{"formula": "Zn3CdS2Se2", "sg": "R3m", "xc": "r2SCAN+rVV10", "hole mass (harmonic mean over directions) [m_e]": 0.420}
{"formula": "InSbF6", "sg": "C2/m", "xc": "r2SCAN+D3(BJ)-ATM", "remark": "doubtful", "hole mass (harmonic mean over directions) [m_e]": 1.254}
{"formula": "AgBS2", "sg": "I-42d", "xc": "mTASK", "remark": "doubtful", "hole mass (harmonic mean over directions) [m_e]": 0.846}
{"formula": "GaNa3P2O8", "sg": "C2/m", "xc": "r2SCAN+D3(BJ)-ATM", "hole mass (harmonic mean over directions) [m_e]": 1.878}
{"formula": "AuMgKSe2", "sg": "P2/c", "xc": "MS1", "remark": "doubtful", "hole mass (harmonic mean over directions) [m_e]": 0.998}
{"formula": "Ga2BP3", "sg": "I-4m2", "xc": "mBJ", "hole mass (harmonic mean over directions) [m_e]": 0.307}
{"formula": "BaAlGaPo4", "sg": "I222", "xc": "MS0", "hole mass (harmonic mean over directions) [m_e]": 0.215}
{"formula": "Mo2SSeTe2", "sg": "R3m", "xc": "rVV10", "hole mass (harmonic mean over directions) [m_e]": 1.127, "shear modulus (Hill average) [GPa]": 30.37, "Young's modulus (Hill average) [GPa]": 75.27, "elastic constant C11 [GPa]": 145.3, "elastic constant C12 [GPa]": 38.00}
{"formula": "CdNaP", "sg": "F-43m", "xc": "r²SCAN", "hole mass (harmonic mean over directions) [m_e]": 0.142}
{"formula": "Cd4SSe2Te", "sg": "P-4m2", "xc": "r²SCAN", "hole mass (harmonic mean over directions) [m_e]": 0.258}
{"formula": "CsK3Au2As2", "sg": "Pm", "xc": "TASK", "remark": "doubtful", "hole mass (harmonic mean over directions) [m_e]": 2.899}
{"formula": "Sc4Se3O4", "sg": "Amm2", "xc": "OFR2", "hole mass (harmonic mean over directions) [m_e]": 0.092}
{"formula": "TlHSe", "sg": "I4mm", "xc": "rev-vdW-DF2", "hole mass (harmonic mean over directions) [m_e]": 0.414}
{"formula": "KB2NbO6", "sg": "R-3", "xc": "r²SCAN", "remark": "doubtful", "hole mass (harmonic mean over directions) [m_e]": 3.549}
{"formula": "Al2B2P3Sb", "sg": "R3m", "xc": "mTASK", "hole mass (harmonic mean over directions) [m_e]": 0.271}
{"formula": "InGaBP3", "sg": "Imm2", "xc": "optB88-vdW", "hole mass (harmonic mean over directions) [m_e]": 0.217}